According to rev-vdW-DF2, a neutral vacant Mg site (Vac_Mg) in MgLaPt (P31m, No. 157) (27 atoms per supercell, pure elements as reference) (remark: doubtful: it includes the strain energy of another functional's geometry) has a defect formation energy of 1.4 eV. According to PET-OMat-S (machine-learned potential), a neutral N vacancy (next to 1 Ti and 5 Zr) in Zr2TiNbN4 (P4mm) (32-atom cell, from the pure elements) has a defect formation energy of 3.2 eV. At the r²SCAN+D3(BJ)-ATM level, a neutral vacant Li site (Vac_Li) in Na2LiRhH6 (P-3m1, No. 164) (60 atoms per supercell, pure elements as reference) shows a defect formation energy of 4.4 eV. At the HSE06 level, a neutral Te vacancy (next to 2 Ca, 3 Sn and 1 Sr) in SrCaSn2Te4 (P2/m) (32-atom cell, from the pure elements) (remark: doubtful: it includes the strain energy of another functional's geometry) shows a defect formation energy of 3.0 eV. According to HSE06, a neutral vacant Mg site (Vac_Mg) (10-fold site) in Mg6AuBi2 (P-62m, No. 189) (27 atoms per supercell, pure elements as reference) (remark: doubtful: it includes the strain energy of another functional's geometry) has a defect formation energy of 1.5 eV. According to rev-vdW-DF2, a neutral vacant Ta site (Vac_Ta) (site 1 of 2) in Ta2Sn3SSe9 (P3m1, No. 156) (45 atoms per supercell, pure elements as reference) has a defect formation energy of 2.9 eV. At the PBEsol level, a neutral vacant O site (Vac_O) (site 5 of 8) in ordered Sn0.75Ge0.25O2 (Cm, No. 8) (36 atoms per supercell, pure elements as reference) shows a defect formation energy of 3.6 eV. At the HSE06 level, a neutral Al vacancy in BaMnAl3 (Pm-3m) (40-atom cell, from the pure elements) (remark: doubtful: it includes the strain energy of another functional's geometry) shows a defect formation energy of -1.0 eV. According to r2SCAN, the neutral Li interstitial (Li_i) in barium thiosilicate (Ba2SiS4) (P2_1/m, No. 11) (28 atoms per supercell, pure elements as reference) has a defect formation energy of 0.9 eV. According to PET-OMat-S (machine-learned potential), a neutral vacant Cu site (Vac_Cu) (site 5 of 5) in CoAgCu5 (I4mm, No. 107) (35 atoms per supercell, pure elements as reference) has a defect formation energy of 1.1 eV. According to HSE06, a neutral Ta-on-Mo antisite (next to 2 Mo and 6 W) in TaW8Mo3 (C2/m) (36-atom cell, from the pure elements) (remark: doubtful: it includes the strain energy of another functional's geometry) has a defect formation energy of -0.5 eV. According to rMS-RPBEl, a neutral vacant Cr site (Vac_Cr) in Ta2CrFe3 (R-3m, No. 166) (24 atoms per supercell, pure elements as reference) (remark: doubtful: it includes the strain energy of another functional's geometry) has a defect formation energy of 2.0 eV.